{"compound": "rhombohedral sodium indium oxide (NaInO2)", "space_group": "R-3m", "method": "PBE+D3(BJ)", "remark": "doubtful", "hole mass (harmonic mean over directions) [m_e]": 1.475}
{"compound": "4H-Ag", "expt.": "Ag (Fm-3m): bulk modulus 103.6 GPa (single crystal, from (C11+2C12)/3, ultrasonic)", "method": "EAM (force field)", "bulk modulus [GPa]": 104}